Computed values

Task: estimate the rev-vdW-DF2//r²SCAN+rVV10 result for the etch step (*Si)GeF3 + HF(g) + H2O(g) → *SiH + GeF4(g) + H2O(g) (HF breaking the last Ge-Si back bond, with H2O as the proton's relay) on Si(111) with one H on each top Si atom (1.15 nm² cell) (remark: not checked against measurements).
Answer: coadsorption energy of the two molecules before reaction (negative = bound) -0.90 eV, energy of the separated products relative to the separated reactants 0.46 eV, ΔE_rxn (separated reactants → adsorbed products, before desorption) -0.15 eV and energy required to desorb both product molecules into the gas phase 0.61 eV

Task: estimate the rev-vdW-DF2//r²SCAN+rVV10 result for the etch step (*O)3Si(NH2) + HF(g) + NH3(g) → (*O)2SiF(NH2) + *OH + NH3(g) (HF breaking the Si-O back bond, with NH3 as the proton's relay) on α-cristobalite SiO2(101) with 4.9 NH2 per nm² (1.63 nm² cell) (remark: not checked against measurements; the surface is metastable, as it has a lower form).
Answer: coadsorption energy E_coads of both reactant molecules (negative = bound) -1.24 eV, E_rxn (non-interacting products minus non-interacting reactants) 0.15 eV, energy of reaction for the most favourable site examined, with reactants and products at infinite separation -0.47 eV and ΔE (separated reactants → adsorbed products) -0.23 eV